Calculated properties

CaZrAu2Ga2 intermetallic in #187 by r2SCAN meta-GGA -> abs(CQ) for Zr 8.95 MHz, highest ν_NQR(Zr) 2.69 MHz, EFG Vzz (Ga) 8.05 ×10²¹ V/m², (Vxx − Vyy)/Vzz at the Ga site 0.00, abs(CQ) for Ga 33.3 MHz, highest ν_NQR(Ga) 16.6 MHz
CaCuZn3 intermetallic in #63 by r2SCAN meta-GGA -> abs(CQ) for Cu 7.28 MHz, highest ν_NQR(Cu) 3.96 MHz
HfZr2Al intermetallic in #123 by r2SCAN meta-GGA -> abs(CQ) for Zr 1.06 MHz, highest ν_NQR(Zr) 0.307 MHz, EFG Vzz (Al) -0.18 ×10²¹ V/m², (Vxx − Vyy)/Vzz at the Al site 0.00, abs(CQ) for Al 0.639 MHz, highest ν_NQR(Al) 0.192 MHz
Mg14HfAl intermetallic in #38 by r2SCAN meta-GGA -> abs(CQ) for Al 10.2 MHz, highest ν_NQR(Al) 3.05 MHz